First-principles data

Calculations on a Si3≡C• dangling bond near the SiO2/4H-SiC(11-20) interface (0.9 Å into the 4H-SiC from interface 1) with TASK (remark: one site in one model; the same calculation in HSE06 failed its lab check) yield a Hubbard U of the defect level, U_eff, with q = 0 as the middle charge state of 1.85 eV.
Calculations on interstitial H near the monoclinic HfO2(001)/amorphous SiO2 interface (4.4 Å into the amorphous SiO2 from interface 2, bonded to 1 O at charge +1, bonded to 1 Si at charge -1) with r²SCAN (remark: one site in one model; its depth differs with its charge; the same calculation in HSE06 missed its lab check) yield a Hubbard U of the defect level, U_eff, with q = 0 as the middle charge state of -1.96 eV.
With r²SCAN, we obtain for interstitial H near the interface of amorphous HfO2 on amorphous InGaZnO4 (5.4 Å into the amorphous InGaZnO4 from interface 2, bonded to 1 O at charge +1, bonded to 1 O at charge -1) (remark: one site in one model; the H stays a proton, with its electrons on the stack's own atoms; its depth differs with its charge; the same calculation in HSE06 missed its lab check) a Hubbard U of the defect level, U_eff, with q = 0 as the middle charge state of -1.80 eV.
With DD-PBE0, we obtain for substitutional N on the O site in amorphous In-Ga-O (In:Ga = 1:1) (at an O site originally bonded to Ga at 2.02 Å, In at 2.09 Å, In at 2.17 Å, In at 2.33 Å) (remark: a learned potential made the glass; not checked against measurements, and a related check on crystals missed; a single hole may be bound too weakly; one site in one model) a U_eff of -0.51 eV.